formula, system, theory, remark, Ru 3d5/2 XPS peak position on a Fermi-referenced binding-energy scale calibrated with one measured line [eV], ΔE_B(Ru 3d5/2) relative to the substrate line [eV]
clean Ru(0001), "surface Ru atom (bonded to 9 Ru, and to N of the adsorbate; 0.1 Å above the adsorbate-free surface's top heavy atom) beside intact adsorbed SiMe3(NEt2), coverage 0.99 per nm²", RPBE ΔSCF on r²SCAN+rVV10 geometries, "its lab check passed, but had no case like this", 279.71, -0.28